Simulation summary

Formula & Space group & Case & Theory & Remark & Quadrupole coupling constant e²qQ/h for ⁵¹V [MHz] \\
\hline
diamond cubic Si & Fd-3m & interstitial vanadium (V, which isn't a vacancy), charge 0, spin 5/2, about Td symmetry, nucleus: V with 10 Si at 2.49 to 2.73 Å, part of the defect and with the most spin & DD-PBE0 on HSE06 geometries & not checked against measurements; the ground state is unsure & 0.00 \\